| Formula | Symmetry | Method | States at Fermi level with spin-orbit coupling [per eV per atom] |
|---|---|---|---|
| InMg₂PtSr | I4mm, No. 107 | DFT-r2SCAN | 0.52 |